Calculated properties

1. TiAl [#123], one Br atom captured by the Ti monovacancy, Br next to 4 Ti and 8 Al: r²SCAN+rVV10 on rescaled r²SCAN geometries (remark: not checked against measurements; run without spin, though r2SCAN would give the crystal moments) binding energy of interstitial Br to the vacancy (positive if they attract, without zero-point energy) 3.79 eV, binding energy of interstitial Br to the vacancy (positive if they attract, with zero-point energy from r2SCAN) 3.81 eV